SnNi₂Zr (112̄0) surface in #194, film thickness 10.6 Å / HSE06 (remark: doubtful: it includes the strain energy of another functional's geometry) / E_surf 1.9 J/m²
TiNiSi-type SnPdLa (001) surface, film thickness 15.8 Å / PET-OMAD-S (machine-learned potential) / E_surf 1.1 J/m²
ordered W₀.₇₅Mo₀.₂₅ (100) surface in #139, film thickness 6.7 Å / HSE12s (remark: doubtful: it includes the strain energy of another functional's geometry) / E_surf 3.8 J/m²
Ga₂Sc₂La (100) surface in #139, film thickness 8.8 Å / LDA (remark: doubtful: it includes the strain energy of another functional's geometry) / E_surf 1.3 J/m²
Ni₂CoTa (100) surface in #119, film thickness 5.4 Å / MS-PBEl (remark: doubtful: it includes the strain energy of another functional's geometry) / E_surf 3.0 J/m²
ZnMg₅O₆ (110) surface in #115, film thickness 11.9 Å / LDA (remark: doubtful: it includes the strain energy of another functional's geometry) / E_surf 1.2 J/m²
Ti3NbC2N2 in R3m, (11-20) surface, 6.1 Å film / PET-MAD-S 1.6 (machine-learned potential) / E_surf 3.2 J/m²
NbHf₂Sc₃N₆ (010) surface in #12, film thickness 4.7 Å / r2SCAN / E_surf 3.2 J/m²
Ga₂Hf (100) surface in #65, film thickness 7.9 Å / PET-OMat-S (machine-learned potential) / E_surf 1.4 J/m²
Ni₃CoRu₂ (112̄0) surface in #156, film thickness 3.9 Å / PBEsol / E_surf 2.9 J/m²
strontium selenate (001) surface in #88, film thickness 9.1 Å / r2SCAN / E_surf 0.5 J/m²
Pt₂FeW (110) surface in #123, film thickness 3.8 Å / r²SCAN+rVV10 (remark: doubtful: it includes the strain energy of another functional's geometry) / E_surf 2.8 J/m²
Sn₃Pd₂RuMg₃ (101̄0) surface in #189, film thickness 19.7 Å / HISS (remark: doubtful: it includes the strain energy of another functional's geometry) / E_surf 1.1 J/m²
Ti3N in R-3c, (10-10) surface, 5.9 Å film / r2SCAN / E_surf 2.5 J/m²
VUC₂ (100) surface in #62, film thickness 5.5 Å / r2SCAN (remark: doubtful) / E_surf 3.0 J/m²
NiPt₃RhW (010) surface in #63, film thickness 14.0 Å / AM05 (remark: doubtful: it includes the strain energy of another functional's geometry) / E_surf 1.8 J/m²
ZnMo₂Ti₃ (101) surface in #123, film thickness 6.0 Å / AM05 (remark: doubtful: it includes the strain energy of another functional's geometry) / E_surf 2.6 J/m²
TiCuGe (010) surface in #62, film thickness 9.5 Å / HSE06 (remark: doubtful: it includes the strain energy of another functional's geometry) / E_surf 1.9 J/m²
Ru₃V (111) surface in #221, film thickness 8.7 Å / PET-OMat-S (machine-learned potential) / E_surf 2.1 J/m²
ZnAu₂Mn (110) surface in #225, film thickness 4.4 Å / optPBE-vdW (remark: doubtful: it includes the strain energy of another functional's geometry) / E_surf 1.0 J/m²
KRbS (110) surface in #62, film thickness 10.6 Å / r2SCAN / E_surf 0.3 J/m²
Pt₃Rh (111) surface in #221, film thickness 6.7 Å / WC (remark: doubtful: it includes the strain energy of another functional's geometry) / E_surf 2.2 J/m²
Sc2Te3 in Immm, (010) surface, 17.3 Å film / r2SCAN / E_surf 0.3 J/m²
lead(II) selenide (101̄0) surface in #194, film thickness 3.6 Å / LDA (remark: doubtful: it includes the strain energy of another functional's geometry) / E_surf 0.5 J/m²